wurtzite InP, (11-20)-oriented surface, 4.2 Å slab
functional: PBE
conduction band minimum below the vacuum level: 3.54 eV
experiment: InP (cubic, F-43m): electron affinity 4.38 eV

Cu2NiSn (Cmcm, orthorhombic), (001)-oriented surface, 4.3 Å slab
functional: PBE
WF: 4.43 eV